## OsSi4Sb4 in P1
PBEsol results
bulk modulus B: 90 GPa

## hexagonal CaNbB$_4$ in P6/mmm, #191
HSE06 results
bulk modulus B: 196 GPa